| Formula | Symmetry | Case | Method | Remark | Result |
|---|---|---|---|---|---|
| As in place of one Al atom 4.0 Å below the Al-terminated Al3Ta(110) surface | - | - | rev-vdW-DF2 | this method missed its lab check on pure metals | substitution energy (As taken from gaseous AsH3 minus 3/2 H2, Al returned to solid Al) 0.08 eV |
| germanium (Ge) | - | As_Ge–Oᵢ center, at the measured lattice, charge +1, atom: Ge with 1 O at 1.78 Å, 2 Ge at 2.43 to 2.44 Å and 1 As at 2.46 Å, 1.8 Å from the defect | DFT-r2SCAN | - | Bader charge of Ge (ground state) 0.70 e; change in the Bader charge of Ge (from the perfect crystal) 0.70 e |
| single Ni adatom on a free-standing pristine 1T-PtS₂ monolayer | - | - | r²SCAN+rVV10 | not checked against measurements; may not be converged | barrier to pass through the sheet from where it lands 2.19 eV |
| one boron atom replacing silicon 4.2 Å into CsCl-type RuSi from the (110) facet terminated by ruthenium and silicon | - | - | RPBE on rescaled rev-vdW-DF2 geometries | the same calculation in rev-vdW-DF2 missed its lab check on pure metals | substitution energy (B taken from gaseous BH3 minus 3/2 H2, Si returned to solid Si) 0.81 eV |
| hydroxylated monoclinic HfO₂(-111) surface (2.3 terminal OH/nm², 2.3 bridging OH/nm²) | - | O atom (bonded to C and Si; accepting an H bond from O) of intact adsorbed (3-aminopropyl)triethoxysilane, areal coverage of 0.76 per square nanometer | r²SCAN on r²SCAN+rVV10 geometries | partly dissociated, with a bond stretched by over 18%; a bond of the surface opens | Bader charge of O (ground state) -1.37 e; Bader charge of O (with the core hole, counting its charge) -0.79 e; adsorbate's gain of Bader electrons with the core hole (which overstates the charge transfer) 0.16 |
| monoclinic ZrO₂, space group P21/c, with La on 6.25% and Nb on 6.25% of cation sites | - | polar-phase (001) in-plane lattice, ε∥ = -2%, this phase in its lowest-energy epitaxial orientation, single quasirandom Zr₂₈La₂Nb₂O₆₄ supercell | r²SCAN+rVV10 | - | volume per cation site 35.03 Å³; mean in-plane stress (positive if tensile) -7.9 GPa |
| dissociative (e,2e) reaction of gas-phase SiH₃(NiPr₂) leading to neutral SiH₂(NiPr₂) and the H⁺ ion | - | - | CCSD(T)//ωB97X-D3(BJ) | not checked against measurements | thermochemical threshold energy at 0 K 17.38 eV |
| bcc W/C49 ZrSi₂ interface with W(110) ∥ ZrSi₂(001) as the contact planes | - | stack given from the bottom upwards, 12:3 matched surface cells, coherency strain up to 2.2%, azimuthal misorientation 17° between successive crystals' close-packed rows | PBEsol + Landauer transport | the same calculation in r2SCAN missed its lab check on sharp joins of pure metals; an idealized interface; may not be converged | specific resistance 3.64 fΩ m²; mean electron reflection probability (incident from the lower W) 79.4 %; mean electron reflection probability (incident from the upper ZrSi2) 53.7 %; Landauer conductance per area 0.1830 ×10¹⁵ S/m² |
| a-In-Ga-O (cation ratio In:Ga = 1:1) | - | O atom (bonded to 3 In; 3.37 Å from the defect) at an O vacancy holding two H (charge +2; as one H on metal and a hydroxyl; the missing O was bonded to 2 In and 1 Ga; nearest metals Ga at 1.9 Å, In at 2.3 Å, In at 2.3 Å, Ga at 3.6 Å and In at 3.7 Å) | HSE06 on r²SCAN geometries | such values missed their lab check; a learned potential made the glass | quadrupole coupling C_Q of ¹⁷O 5.78 MHz |
| 4H-SiC | P63mc | interstitial O, 4H polytype, charge -2 | DFT-r2SCAN | such values missed their lab check | initial-state C 1s binding-energy shift from the perfect crystal (mean over 6 atoms 2.3 Å from the defect's centre) -1.37 eV; initial-state C 1s binding-energy shift from the perfect crystal (one atom 3.7 Å from the defect's centre) -0.90 eV; initial-state C 1s binding-energy shift from the perfect crystal (one atom 3.8 Å from the defect's centre) -0.86 eV |
| hydroxylated alpha-Al₂O₃ (0001) carrying 15.3 × 10¹⁴ bridging OH/cm² | - | band of the Hf-O stretch of O bonded to two Al and Hf (mixed with the skeletal bend at Al bonded to six O; Al-O stretch of O bonded to two Al and Hf; one mode per cell) at the reacting site after the step O-HfCl3* + H2O → O-HfCl2(OH)* + HCl (earlier: HfCl4 binds at O-H and loses Cl as HCl), cell area 1.4 nm² | r²SCAN+rVV10 | such values missed their lab check in r2SCAN+rVV10; the product may have lower forms | harmonic wavenumber 772 cm-1; harmonic wavenumber with D in place of H 767 cm-1 |
| the gas-phase dissociative ionization e⁻ + InHCl2 → InCl2 + H⁺ + 2 e⁻ | - | - | CCSD(T)//ωB97X-D3(BJ) | not checked against measurements | thermochemical threshold energy at 0 K 16.48 eV |
| gas-phase reaction Ti(NHEt)(NMe2)3 → TiH(NMe2)3 + HN=CHMe | - | - | r²SCAN-D4//PBE0-D3(BJ) | not checked against measurements; the saddle lies below the separated products | activation enthalpy at 298 K (one step) 179.0 kJ/mol |
| gaseous Nb(NtBu)Cl2⁺ | - | singlet, cation of: (tert-butylimido)dichloroniobium | ωB97X-D3(BJ) | - | Hirshfeld charge on the Nb atom 1.05 e; Hirshfeld charge on the tert-butylimido ligand 0.09 e; Hirshfeld charge on each Cl atom -0.07 e |
| all-amorphous La₂O₃-on-SiO₂ stack | - | model's 34 O atoms bonded to four La in the amorphous La2O3 in a stack | PBEsol on HSE06 geometries | atoms' shifts narrowly missed their lab check; one small model of the interface | mean initial-state O 1s binding-energy shift (relative to the mean line inside the amorphous La2O3) 0.04 eV; lowest initial-state O 1s binding-energy shift (relative to the mean line inside the amorphous La2O3) -0.26 eV; highest initial-state O 1s binding-energy shift (relative to the mean line inside the amorphous La2O3) 0.43 eV |
| BH₂OC(CH₃)(CHC(CH₃)(O))* → BH₂* + acac* on Rh(111) | - | acac: acetylacetonate | rev-vdW-DF2 | not checked against measurements | reaction energy (each species adsorbed separately) 0.11 eV |